formula  case  method  remark  result
the reaction BI3* → BI2* + I* on Mo(110) precovered with 23.2 B per nm²  1.12 nm² cell  RPBE//rev-vdW-DF2  not checked against measurements; an adsorbed state may be short-lived  reaction energy (each species adsorbed separately) -0.82 eV
clean copper (111) surface  reaction Ru(EtCp)2 → C14H17Ru* + H* (by C-H scission; Ru(EtCp)2 = bis(ethylcyclopentadienyl)ruthenium) at a full inhibitor layer of methanethiol (bound by MeSH → CH3S* + ½ H2; 6.1 per nm²), cell footprint 1.48 nm²  rev-vdW-DF2//r2SCAN+rVV10  not checked against measurements; a surface atom is drawn up, over an unknown barrier  reaction energy (from the separated reactants to the adsorbed products) 0.80 eV
elementary step SiCl3N(CH3)2* → SiCl2N(CH3)2* + Cl* on the Ni-terminated (100) surface of δ-Ni2Si (axes b < a < c)  -  rev-vdW-DF2  not checked against measurements  reaction energy (each species adsorbed separately) -1.01 eV
the reaction SiO* → O* + Si* on Al/Ni-terminated NiAl(110)  -  RPBE//rev-vdW-DF2  not checked against measurements  reaction energy (each species adsorbed separately) 0.24 eV
SiOCH, modeled as methylated amorphous SiO2 with 2.8 Si-CH3 and 1.4 OH per nm²  reaction O-H* + Ru(tmm)(CO)3 → O-Ru(CO)3(tmm·H)* (Ru(tmm)(CO)3 = tricarbonyl(trimethylenemethane)ruthenium) at a full inhibitor layer of (dimethylamino)dimethyl(3,3,3-trifluoropropyl)silane (bound by SiMe2(C2H4CF3)(NMe2) + H* → SiC5H10F3* + C2H7N; 0.7 per nm²), cell footprint 1.45 nm²  ωB97M-V//r2SCAN+rVV10  not checked against measurements; includes a rearrangement of the surface; one patch of a glass that a learned potential made; the slab may have a lower form  reaction energy (from the separated reactants to the adsorbed products) 0.38 eV
reaction Ti(CH3)Cl3* + SiH3* → Ti(CH3)Cl2* + SiH3Cl* on Si-terminated C49-TiSi2(021) (axes a < c < b)  -  optB88-vdW//rev-vdW-DF2  this method puts whole depositions too far uphill; the surface itself rearranges  reaction energy (each species adsorbed separately) -0.04 eV
a-Al2O3 with a surface OH coverage of 7.2 per nm²  reaction O-[C4H12NSi]* + MoO2Cl2 → O-MoOCl2(O[C4H12NSi])* at a full inhibitor layer of bis(dimethylamino)dimethylsilane (bound by SiMe2(NMe2)2 + H* → SiC4H12N* + C2H7N; 1.8 per nm²), less one molecule per cell,, cell footprint 1.11 nm²  r2SCAN+rVV10  not checked against measurements; one patch of a glass that a learned potential made; other bonds change too; the slab has a lower form  reaction energy (from the separated reactants to the adsorbed products) -1.08 eV
amorphous WO3 with 4.1 OH per nm² (a model of tungsten's native oxide)  reaction O-H* + hexyne → O-(hexyne·H)* (hexyne = 3-hexyne), 1.46 nm² cell  rev-vdW-DF2//r2SCAN+rVV10  not checked against measurements; one patch of a glass that a learned potential made  reaction energy (from the separated reactants to the adsorbed products, with the surface annealed) -1.70 eV
clean iridium (111) surface  reaction BuSH → SBu* + H* (by S-H scission; BuSH = butanethiol), cell footprint 1.02 nm²  rev-vdW-DF2//r2SCAN+rVV10  not checked against measurements  reaction energy (from the separated reactants to the adsorbed products) -2.38 eV
*AlClI2 → *AlClI + *I on theta-CuAl2(001) (Al-terminated)  -  RPBE//rev-vdW-DF2  this method puts whole depositions too far uphill  reaction energy (each species adsorbed separately) 0.05 eV
the reaction SiIN(CH3)2* → SiN(CH3)2* + I* on Si-terminated HfSi(210) (axes b < c < a)  -  optB88-vdW//rev-vdW-DF2  not checked against measurements  reaction energy (each species adsorbed separately) -0.23 eV
Si(110) surface with its remaining dangling bonds terminated by H  reaction SiH2CH3* → SiH* + CH4(g) (elimination from an adsorbed fragment; the group's CH3 leaves with one of its own H atoms) at two bonded surface atoms (Si-SiH2CH3 and Si-H), cell cross-section 1.25 nm² parallel to the surface  ωB97M-V//r2SCAN+rVV10 with a CCSD(T) cluster correction  not checked against measurements  reaction energy (to the separated products) 2.04 eV; reaction energy (to the adsorbed products, before desorption) 1.86 eV; desorption energy of the gaseous product 0.17 eV
the reaction Rh(hfac)* → Rh* + hfac* on Rh(211)  hfac: hexafluoroacetylacetonate  r2SCAN+rVV10//rev-vdW-DF2  this method puts whole depositions too far uphill; the slab's lower magnetic state isn't used  reaction energy (each species adsorbed separately) -0.07 eV
CH3CH_ad → CH3_ad + CH_ad on NiSi(010) (Ni/Si-term., b < a < c)  -  rev-vdW-DF2  not checked against measurements  reaction energy (each species adsorbed separately) -0.12 eV
Mo(CO)5* → Mo(CO)4* + CO* on Si-terminated tetragonal MoSi2(112)  -  optB88-vdW//rev-vdW-DF2  this method puts whole depositions too far uphill  reaction energy (each species adsorbed separately) -0.17 eV
clean platinum (111) surface  reaction Si(nPr)(OMe)3 → Si(nPr)(OMe)2* + OMe* (Si(nPr)(OMe)3 = trimethoxy(propyl)silane), cell footprint 1.07 nm²  RPBE//r2SCAN+rVV10  not checked against measurements; its electronic state is in doubt  reaction energy (from the separated reactants to the adsorbed products) 1.96 eV